Calculated properties

| compound | space group | case | functional | calculated E<sub>g</sub> [eV] |
|---|---|---|---|---|
| ordered W<sub>0.75</sub>Mo<sub>0.25</sub>S<sub>0.5</sub>Te<sub>1.5</sub> | Pm, No. 6 | biaxial ε<sub>∥</sub> = +2%, (001) plane | GGA-PBEsol | 0.0 |
| MgI2 | - | sheet | PBE+D3(BJ) | 4.0 |
| AlBN<sub>2</sub> | P-6m2, No. 187 | pressure: 1 GPa | PBE+D3(BJ) | 2.2 |
| Ge<sub>2</sub>SbInTe<sub>5</sub> | P3m1, No. 156 | P3m1 configuration, 20% heteroatomic pairs | HSE | 0.4 |